Calculated properties

r²SCAN+rVV10 on rev-vdW-DF2 geometries gives an ordered monolayer of the alcohol C18H38O (R-OH → RO* + ½ H2, R = octadecyl) on clean TiN(100) surface (2-molecule cell, 4.48 molecules/nm²) (remark: not checked against measurements) an energy change per molecule on reaction of the gas with the uncoated surface (negative if energy is released) of -2.94 eV and a work function of the bare surface of 2.78 eV.
r²SCAN+rVV10 gives an isolated W adatom on Mo(110) with 25% Ir in the top layer (remark: the added element's arrangement is assumed) a d(ad–Ir), shortest, most stable site of 2.41 Å, an adatom height at the lowest-energy site, relative to the outermost atom of the clean surface of 1.53 Å, a Bader charge in the most favourable adsorption site of 0.07 e and a magnitude of the Hirshfeld atomic spin population N↑ − N↓ of the adatom at the minimum-energy site of 0.00 μ_B.
r2SCAN meta-GGA gives the Zn_In–F_O pair in bixbyite In2O3 (most stable geometry for each charge state) (remark: not checked against measurements) a defect relaxation volume for q = 0 of -2.8 Å3, a lower bound over defect orientations of the formation energy change per unit tensile biaxial strain in the (001) plane, defect charge 0 of 20 meV/%, a maximum dE_f/dε over defect orientations for biaxial tensile strain in the (001) plane, charge state 0 of 36 meV/%, a dE_f/dε for uniaxial stress ∥ [110] (ε > 0 in tension, q = 0, min. over orientations) of -2 meV/% and a highest slope of formation energy vs. tensile strain among defect orientations, uniaxial stress along [110], charge 0 of 24 meV/%.
HSE06 hybrid DFT predicts that Sn on Ga's site with added F near the interface of amorphous Al2O3 on amorphous InGaZnO4 (0.6 Å into the amorphous InGaZnO4 from interface 1) (remark: one site in one model; one charge is only metastable; the glass itself may hold the carrier; the passivant doesn't stay bonded at the defect; includes a wider rearrangement of the stack; its depth differs with its charge; this method missed its lab check) has a +1/0 trap level above the valence band edge of amorphous InGaZnO4 of -0.85 eV.
G0W0@ωB97X-D3(BJ)//ωB97X-D3(BJ) gives gaseous MoCl2(CO) (name: carbonyldichloromolybdenum) (remark: not checked against measurements; a ground state's spin is unsure) a binding energy of occupied level 19 counted down from the HOMO, degenerate levels counted once of 36.5 eV.
r²SCAN+rVV10 predicts that initially bare Ir(100), after adsorbing 13.6 Cl per nm² (1.18 nm² cell) (remark: a rebuilt layer, which a real surface needn't reach) has a mean Bader charge before modification of surface Ir bonded to 1 Cl of the added atoms of -0.06 e, a q_Ir from Bader analysis, averaged over surface Ir with 1 bonded added Cl, after modification of 0.18 e, an initial mean bond distance to back-bonded Ir neighbors, intact bonds, for surface Ir that takes up 1 added Cl of 2.670 Å and a mean Ir–Ir back-bond length after modification, intact back bonds of surface Ir bonded to 1 added Cl of 2.676 Å.
transition-state theory with Eckart tunneling on ωB97M-V//ωB97X-D3(BJ) gives the gas-phase abstraction In(CH3)3 + CF3 → In(CH2)(CH3)2 + CHF3 a log₁₀ of the rate coefficient in cm³ molecule⁻¹ s⁻¹ at 100 °C in the high-pressure limit of -18.1, a log₁₀ of the rate coefficient in cm³ molecule⁻¹ s⁻¹ at 200 °C in the high-pressure limit of -17.5, a log₁₀ of the rate coefficient in cm³ molecule⁻¹ s⁻¹ at 300 °C in the high-pressure limit of -17.0 and a log₁₀ of the rate coefficient in cm³ molecule⁻¹ s⁻¹ at 400 °C in the high-pressure limit of -16.6.
harmonic transition-state theory on rev-vdW-DF2 gives the reaction RhCl(PF3)2* → RhCl(PF3)* + PF3* on Rh(111) precovered with 23.5 B per nm² (1.57 nm² cell) (remark: this method missed its lab check on clean surfaces' barriers; the surface itself rearranges; a bond is so stretched that an adsorbate may be little more than its pieces; the layer rearranges into a higher form than its reference, and a lower one may exist; it may split as it lands; the layer has a lower arrangement that the search missed; the barrier may be far too high, as the path may not begin at the reactant's lowest pose; the search may have missed a lower arrangement of the layer; may be too fast, as any rise to the separated fragments isn't counted) a log10 of the forward rate constant in s⁻¹ at 200 °C of 2.8, a log10 of the forward rate constant in s⁻¹ at 300 °C of 4.7 and a log10 of the forward rate constant in s⁻¹ at 400 °C of 6.1.
r²SCAN molecular dynamics gives the recoil ejection of HfCl from the surface of hydroxylated monoclinic HfO2(001), with 7.6 bridging OH per nm², then modified (OH replaced by Cl: 5.7 per nm²) (one trajectory at a recoil energy of 13.77 eV, collective outward-normal kick to HfCl including bridging ligands, 4 Hf-O, 1 Hf-Cl and 1 Cl-Hf surface bonds, Hf 2.52 Å below the highest atom, 1.06 nm² cell, 0 K, departing species defined as the kicked atoms and any ligands hanging on them, excluding any that split off) (remark: may be off, as the trajectory didn't conserve energy well) a vertical rise of the escaping fragment at 14.8 fs of 0.51 Å, a vertical rise of the escaping fragment at 31.3 fs of 1.01 Å, a vertical rise of the escaping fragment at 50.8 fs of 1.52 Å, a vertical rise of the escaping fragment at 74.8 fs of 2.02 Å, a vertical rise of the escaping fragment at 106.3 fs of 2.52 Å and a vertical rise of the escaping fragment at 152.8 fs of 3.01 Å.
r²SCAN ΔSCF on HSE06 geometries gives a Si atom (bonded to 3 C at 1.84 to 1.87 Å and 1 O at 1.85 Å; bonded to the added O; 3.3 Å into the 4H-SiC from the interface at the Si face (0001) of 4H-SiC) at a regular C-C bond with added O (charge +2; 0.9 Å into the 4H-SiC from the interface at the Si face (0001) of 4H-SiC) in a stack of SiO2/4H-SiC (polar faces, model 4) (remark: atoms' shifts narrowly missed their lab check; one small model of the interface; atoms move off their sites; the passivant doesn't stay bonded at the defect; a bond of the stack has broken; the named bond stays whole, and another breaks; the frozen core made Si's shifts 12% too large in test molecules) a change in the same atom's Si 2p binding energy on introducing the defect of 1.95 eV.
ωB97M-V without VV10//ωB97X-D3(BJ) gives gaseous PtCpMe3 (name: (cyclopentadienyl)trimethylplatinum) (remark: not checked against measurements) a static electronic polarizability (αxx + αyy + αzz)/3 of 19.8 Å3.
r²SCAN+rVV10 gives polar orthorhombic (Pca21) HfO2 with Be on 3.12% of the cation sites and compensating vacancies on 1.56% of the O sites ((111) film at +2% biaxial strain, one quasi-random Hf31BeO63 cell, uniform polarization reversal with oxygen crossing the cation planes, through Pbcm) a V/N_cation at the transition state of 33.23 Å3 and a theoretical energy gap (at the transition state) of 3.78 eV.
HSE06 on r²SCAN geometries predicts that an O atom (bonded to 4 In; 2.85 Å from the defect) at an O vacancy (charge 0; the missing O was bonded to 3 In and 1 Zn; nearest metals Zn at 1.6 Å, In at 2.0 Å, In at 2.0 Å, In at 2.9 Å and In at 3.1 Å) in amorphous InZnO_x (In/Zn = 1/1) (remark: such values missed their lab check; a learned potential made the glass) has a nuclear quadrupole coupling constant C_Q of ¹⁷O of 1.79 MHz.
PBEsol on r²SCAN+rVV10 geometries gives a freestanding (101)-oriented tetragonal ZrO2 (P42/nmc) thin film with a thickness of 6 cation layers (clean film indexed on a 3.6 × 3.6 × 5.2 Å cell, 1 Ce_Zr per 45 Å² surface supercell, dopants just beneath the outermost cation layer) (remark: not checked against measurements) a doping energy per Ce atom, fluorite CeO2 source and m-ZrO2 sink of 0.238 eV per Ce and a vacuum-level offset of the doped film minus that of the undoped film (dopant-side face relative to the opposite face) of 0.01 eV.
r²SCAN+rVV10//rev-vdW-DF2 gives the step Al(Me-amd)I2_ads → Al(Me-amd)I_ads + I_ads over Al/Ir-terminated IrAl(110) (Me-amd: N,N'-dimethylacetamidinate) (remark: this method puts whole depositions too far uphill; an adsorbate has partly split) a reaction energy for separately adsorbed reactants and products of -0.71 eV.
PW6B95-D3(BJ)//ωB97X-D3(BJ) gives the gas-phase protolysis GeH4 + PH3 → GeH3PH2 + H2 an enthalpy change of the reaction at 298 K of -9.2 kJ/mol.
transition-state theory with Eckart tunneling on r²SCAN-D4//ωB97X-D3(BJ) predicts that gas-phase ligand exchange between SiH2(CH3)(N(CH3)2) and Al(CH3)3 to give SiH(CH3)2(N(CH3)2) and AlH(CH3)2 (remark: not checked against measurements) has a log₁₀ of the rate coefficient in cm³ molecule⁻¹ s⁻¹ at 100 °C in the high-pressure limit of -21.8, a log₁₀ of the rate coefficient in cm³ molecule⁻¹ s⁻¹ at 200 °C in the high-pressure limit of -20.5, a log₁₀ of the rate coefficient in cm³ molecule⁻¹ s⁻¹ at 300 °C in the high-pressure limit of -19.6 and a log₁₀ of the rate coefficient in cm³ molecule⁻¹ s⁻¹ at 400 °C in the high-pressure limit of -19.0.
HSE06 ΔSCF gives an O atom (bonded to 2 Si at 1.63 Å with an angle of 167°; 4.5 Å from the defect's centre; 0.1 Å into the Si from the Si/SiO2 interface at the channel's lower face) at an O vacancy (charge 0; 1.7 Å into the amorphous SiO2 from the SiO2/Hf0.5Zr0.5O2 interface nearest the channel's lower face) in a stack of Hf0.5Zr0.5O2/SiO2 bilayer on (001) silicon (remark: atoms' shifts narrowly missed their lab check; one small model of the interface) a change in the same atom's O 1s binding energy on introducing the defect of -0.03 eV.
rev-vdW-DF2 gives the sublimation 1/2 La2(OtBu)2(C5H5)4(s) → LaC14H19O(g) (molecular crystal, space group P21/c, 2 formula units per primitive cell, hypothetical packing copied from the Er analogue) (remark: this method missed its lab check on differences between like compounds; this functional's sublimation energies depend on the pseudopotentials) an electronic energy change on sublimation (no vibrational terms) of 184.8 kJ/mol and a molar enthalpy of sublimation at T = 298 K of 177.2 kJ/mol.
RPBE gives a single Pt atom adsorbed on Ni(111) at a biaxial strain of −1.5% a d_min(adatom–Ni) at the saddle point of the lowest-energy hopping path of 2.39 Å, a zTS − z_top(clean) for the lowest-barrier hop of 1.93 Å, a q_Bader at the saddle point of the easiest hop of -0.39 e and an adatom local spin magnetic moment, magnitude, by Hirshfeld analysis at the saddle of the minimum-barrier hop of 0.41 μ_B.
rev-vdW-DF2 gives scission of surface-bound CH3CH(CH3)NC(C)NCH(CH3)CH3 into surface-bound CH3CH(CH3)NCC and CH3CH(CH3)N on the Co/Si termination of CoSi2(110) a breaking C-N bond distance at the TS of 2.14 Å, a modulus of the imaginary harmonic frequency of the transition structure on a rigid slab of 303 cm-1, a net Bader charge on the adsorbate in the activated complex of -2.66 e and a ΔZPE‡ (forward) of -0.07 eV.
r2SCAN meta-GGA predicts that the Sr_Hf–La_Zr pair in ordered Hf0.5Zr0.5O2 (Pc) (ferroelectric orthorhombic phase with alternating (001) planes of Hf and Zr, q = -1) (remark: such values missed their lab check) has an O 1s XPS binding energy shift from the pristine host (initial-state approximation, one atom 1.7 Å away from the defect center) of 2.47 eV, an O 1s XPS binding energy shift from the pristine host (initial-state approximation, one atom 1.9 Å away from the defect center) of -0.40 eV, an O 1s XPS binding energy shift from the pristine host (initial-state approximation, one atom 2.3 Å away from the defect center) of -0.51 eV, an O 1s XPS binding energy shift from the pristine host (initial-state approximation, one atom 2.8 Å away from the defect center) of -0.39 eV, an initial-state O 1s ΔBE referenced to the defect-free host (1 atom, distance to defect center 3.0 Å, algebraic minimum over 2 nonequivalent sites at that distance) of -0.57 eV and an O 1s BE(defective) − BE(pristine), initial state only, single atom, higher-valued of 2 kinds of site at 3.0 Å from the defect centre of -0.44 eV.
r²SCAN+rVV10 gives the etch step *GaF + F2(g) → *GaF-F + F (on 1 As), where F is shared with Ga (F2 splitting its F-F bond; once the site has reacted with 1 F2) on clean GaAs(110) surface (1.35 nm² supercell) a final-state length of the newly formed Ga–F bond of 2.03 Å.
rev-vdW-DF2 predicts that CH3OH adsorbed on Ru(0001) with a precoverage of 2.0 CH2CHCHCH2 nm⁻² (1.02 nm² surface supercell) (remark: this method missed its lab check on clean surfaces) has an adsorption energy E_ads (negative = bound) of -0.57 eV.